Simulation summary

Task: estimate the r2SCAN with spin–orbit coupling result for the Mn-Fe-Al compound Mn2FeAl3 (space group P4/mmm, No. 123).
Answer: magnetic anisotropy constant 0.34 MJ/m³, magnetic anisotropy energy 0.056 meV per magnetic atom, magnetic anisotropy field 2.0 T, magnetic hardness parameter 1.51 and bound on the energy product 37 kJ/m³

Task: estimate the r2SCAN with HSE06 band edges result for N substituting for O (N(O)) in baddeleyite-type HfO2 (4e site at (0.43, 0.17, 0.66), most favorable growth conditions for the defect).
Answer: formation energy with Fermi level at valence band top (charge +3) -1.96 eV, formation energy with Fermi level at valence band top (charge +2) -0.86 eV, formation energy with Fermi level at valence band top (charge 0) 2.42 eV and formation energy with Fermi level at valence band top (charge -1) 4.52 eV

Task: estimate the r²SCAN result for the Zr-Fe-Ga compound Zr4FeGa (space group P4/mcc, No. 124).
Answer: Curie temperature 431 K, mean field temperature 703 K, Curie Weiss temperature 703 K and magnon bandwidth 329 meV

Task: estimate the r²SCAN result for the Mg-Au-Zn compound MgAu2Zn (space group P4/mmm, No. 123).
Answer: field gradient Vzz (Au) -5.24 ×10²¹ V/m² and field gradient's asymmetry (Au) 0.84

Task: estimate the r²SCAN result for the 193Ir Mössbauer effect in Sc-Ni-Ir compound Sc3Ni2Ir (space group P-3m1, No. 164).
Answer: quadrupole splitting (Ir) -0.16 mm/s, field gradient Vzz (Ir) -1.02 ×10²¹ V/m² and field gradient's asymmetry (Ir) 0.00

Task: estimate the r2SCAN+U result for quadruple perovskite CaCu3Mn4O12 (T = 600 K).
Answer: lattice thermal conductivity 7.9 W/(m K), lattice thermal conductivity in 100 nm grains 5.7 W/(m K) and lattice thermal diffusivity 1.9 mm²/s

Q: What does r²SCAN give for the Ba-Mg-Al compound Ba2MgAl (space group Cmcm, No. 63)?
A: The quadrupole coupling size (Mg) is 9.06 MHz, the highest NQR line (Mg) is 2.59 MHz and the field gradient's asymmetry (Al) is 0.14.

Q: What does r2SCAN+U give for chromium iridium oxide (CrIrO4) (space group I41md, No. 109)?
A: The quadrupole coupling size (Ir) is 446 MHz and the highest NQR line (Ir) is 227 MHz.